Calculated properties

With r2SCAN+rVV10, we obtain for an inhibitor layer of (3-aminopropyl)triethoxysilane (bound by APTES + H* → SiC7H18NO2* + C2H6O) on amorphous SiO2 with 4.1 OH per nm² (1.45 nm² cell, 0.7 molecules per nm²) (remark: one patch of a glass that a learned potential made; the slab has a lower form) a highest occupied level of the slab (relative to vacuum) of -6.82 eV and a lowest unoccupied level of the slab (relative to vacuum) of -1.44 eV.

With r2SCAN+rVV10, we obtain for the etch step (*Si)2(*SiH)Si(NH2) + HBr(g) → (*Si)2SiBr(NH2) + *SiH2 (HBr breaking the Si-Si dimer bond) on Si(100)-(2×1), with one NH2 and one H on each dimer, and every NH2 on the same side of the row (1.18 nm² cell) (remark: its k-points omit Γ, so the gap may be too wide) a highest occupied level of the slab (before the step, relative to vacuum) of -4.54 eV and a lowest unoccupied level of the slab (before the step, relative to vacuum) of -3.02 eV.